Formula & Symmetry & Functional & γ_surf [J/m2] \\
\hline
RbSiF₅ (112) surface & No. 5 & r2SCAN+rVV10 & 0.15 \\
ordered Mg₀.₅Zn₀.₅SiN₂ (110) surface & No. 7 & r2SCAN+rVV10 & 2.36 \\